| compound | space group | system | functional | remark | formation energy [eV] |
|---|---|---|---|---|---|
| Sc3NiGa3Si2 | P31m, trigonal | neutral Ga-site vacancy, 27-site supercell, all Δμ = 0 relative to the elemental phases | LDA | doubtful: it includes the strain energy of another functional's geometry | 1.75 |
| SrPd2In | R-3m, rhombohedral | neutral Pd-site vacancy, 32-site supercell, all Δμ = 0 relative to the elemental phases | BEEF-vdW | doubtful: it includes the strain energy of another functional's geometry | 0.86 |
| NbMoN2 | Pmma, orthorhombic | neutral Nb-site vacancy, 32-site supercell, all Δμ = 0 relative to the elemental phases | PET-OMAD-S (machine-learned potential) | - | 2.74 |
| Ca2AgZn4Ge3 | P-4m2 | neutral Ge vacancy (4-fold site), 30-atom cell, from the pure elements | LDA | doubtful: it includes the strain energy of another functional's geometry | 2.15 |
| ordered Cd0.25Hg0.5Zn0.25Te | P-42m, tetragonal | neutral Cd-site vacancy, 32-site supercell, all Δμ = 0 relative to the elemental phases | r²SCAN | doubtful | 2.21 |
| ordered PtS1.25Te0.75 | Pm, monoclinic | neutral Pt-site vacancy (site 1 of 4), 24-site supercell, all Δμ = 0 relative to the elemental phases | r2SCAN-L | doubtful: it includes the strain energy of another functional's geometry | 2.71 |
| ordered W0.625Mo0.375 | Pmm2, orthorhombic | neutral interstitial O, supercell of 32 atoms, under tungsten-rich conditions | LDA | doubtful: it includes the strain energy of another functional's geometry | -1.11 |
| MgHf3N4 | Pm-3m | neutral N vacancy (next to 4 Hf and 2 Mg), 32-atom cell, from the pure elements | MACE-MPA-0 (machine-learned potential) | - | 3.84 |
| ZrFeCo4 | F-43m, cubic | neutral Fe-site vacancy, 24-site supercell, all Δμ = 0 relative to the elemental phases | MACE-MPA-0 (machine-learned potential) | - | 1.64 |
| CsKNiC4N4 | C2/c, monoclinic | neutral K-site vacancy, 44-site supercell, all Δμ = 0 relative to the elemental phases | TM | doubtful: it includes the strain energy of another functional's geometry | 4.57 |
| CuIrGeS4 | Imma, orthorhombic | neutral Cu-site vacancy, 28-site supercell, all Δμ = 0 relative to the elemental phases | PET-OMat-S+D3(BJ) (machine-learned potential) | - | 0.81 |
| RbLiSiF6 | P312 | neutral F interstitial, 27-atom cell, from the pure elements | HSE06 | - | 0.81 |
| SnSi11 | P31m, trigonal | neutral native Si interstitial, supercell of 36 atoms, under tin-rich conditions | HSE06 | doubtful | 3.81 |
| HfPtS4 | P-3m1, trigonal | neutral Pt-site vacancy, 24-site supercell, all Δμ = 0 relative to the elemental phases | rev-vdW-DF2 | - | 3.78 |
| In7P3As4 | Imm2, orthorhombic | neutral native As interstitial, 28-site supercell, all Δμ = 0 relative to the elemental phases | PET-OMat-S (machine-learned potential) | - | 2.26 |
| Ba3YSb3 | C2/c, monoclinic | neutral Sb-site vacancy (next to 2 Y), 28-site supercell, all Δμ = 0 relative to the elemental phases | PBEsol | - | 3.30 |
| Sr5Si2Bi | I4/mcm, tetragonal | neutral Bi-site vacancy, 32-site supercell, all Δμ = 0 relative to the elemental phases | SevenNet-0 (machine-learned potential) | - | 2.81 |
| NiSe2V2O10 | P-1, triclinic | neutral O-site vacancy (site 5 of 5), 30-site supercell, all Δμ = 0 relative to the elemental phases | r²SCAN | - | 3.38 |
| Mg7Al | I4/mmm | neutral Mg interstitial, 40-atom cell, Al-rich | HSE06 | doubtful: it includes the strain energy of another functional's geometry | 1.75 |
| Sn2Pt3S3Se7 | P3m1, trigonal | neutral native Pt interstitial, 45-site supercell, all Δμ = 0 relative to the elemental phases | LDA | doubtful: it includes the strain energy of another functional's geometry | 0.57 |
| Sc3Ag4Ge2 | P31m | neutral N interstitial, 27-atom cell, from the pure elements | vdW-DF2 | doubtful: it includes the strain energy of another functional's geometry | -0.31 |
| Hf3Fe2In | P4/mmm, tetragonal | neutral Hf-on-Fe antisite, 24-site supercell, all Δμ = 0 relative to the elemental phases | LDA | doubtful: it includes the strain energy of another functional's geometry | 2.32 |
| Mo4AgCuAl10 | Pmmm, orthorhombic | neutral Cu-on-Mo antisite (site 2 of 3), 32-site supercell, all Δμ = 0 relative to the elemental phases | r²SCAN | - | 0.95 |
| CaMg2S3 | Immm, orthorhombic | neutral Mg-site vacancy, 30-site supercell, all Δμ = 0 relative to the elemental phases | r2SCAN+rVV10 | - | 6.17 |
| V2CoNiSi2 | R-3m, rhombohedral | neutral vanadium-on-Ni antisite, 24-site supercell, all Δμ = 0 relative to the elemental phases | r²SCAN | doubtful | 1.19 |
| Ba2AgGa4Ge3 | P-4m2, tetragonal | neutral Ga-site vacancy (site 1 of 3), 30-site supercell, all Δμ = 0 relative to the elemental phases | r²SCAN | - | -0.02 |
| Ga2AlP3 | Cm | neutral P vacancy (site 3 of 6), 36-atom cell, from the pure elements | AM05 | doubtful: it includes the strain energy of another functional's geometry | 3.58 |
| Rb2CoNi2S4 | Fmmm, orthorhombic | neutral interstitial H, 36-site supercell, all Δμ = 0 relative to the elemental phases | AM05 | doubtful: it includes the strain energy of another functional's geometry | -0.05 |
| Pd7AgSe2 | I4/mmm, tetragonal | neutral Pd-site vacancy (12-fold site), 30-site supercell, all Δμ = 0 relative to the elemental phases | r²SCAN | - | 1.33 |
| Cs2SbSnH | P-1 | neutral Cu interstitial, 30-atom cell, from the pure elements | r²SCAN | - | 1.43 |
| Au5Ag2In6Sb2 | P1, triclinic | neutral Au-site vacancy (site 4 of 5), 30-site supercell, all Δμ = 0 relative to the elemental phases | PBEsol | - | 0.81 |
| Nb2CuAl3 | R-3m, rhombohedral | neutral Cu-on-Al antisite, 24-site supercell, all Δμ = 0 relative to the elemental phases | PBEsol | - | 0.77 |